First-principles data

Task: estimate the r²SCAN result for tetragonal ordered Ta1.5Nb0.5W (P4/mmm).
Answer: tantalum 5d occupation number per atom 4.0, occupied Ta 5d band center relative to the Fermi level -1.98 eV, niobium 4d occupation number per atom 4.3, occupied Nb 4d band center relative to the Fermi level -1.71 eV, tungsten 5d occupation number per atom 5.0 and occupied W 5d band center relative to the Fermi level -2.03 eV

Q: What does r2SCAN+rVV10 give for monoclinic Tl2CeSb2Se6 (C2/m)?
A: The thallium 6s occupation number per atom is 1.9, the normalized first moment of the occupied Tl 6s projected density of states about the VBM is -4.46 eV, the thallium 6p occupation number per atom is 1.0, the cerium 5d occupation number per atom is 2.1, the cerium 4f occupation number per atom is 1.0 and the normalized first moment of the occupied Ce 4f projected density of states about the VBM is -0.91 eV.

Q: What does r2SCAN+U give for orthorhombic LiCuNpO4 (Imma)?
A: The oxygen 2p occupation number per atom is 4.6 and the occupied O 2p band center relative to the Fermi level is -4.50 eV.

Q: What does r²SCAN give for orthorhombic Rh4GaAs (Pmc2_1)?
A: The rhodium 4d occupation number per atom is 8.3, the occupied Rh 4d band center relative to the Fermi level is -2.68 eV, the gallium 4s occupation number per atom is 1.1, the occupied Ga 4s band center relative to the Fermi level is -7.45 eV, the gallium 4p occupation number per atom is 2.1 and the occupied Ga 4p band center relative to the Fermi level is -3.90 eV.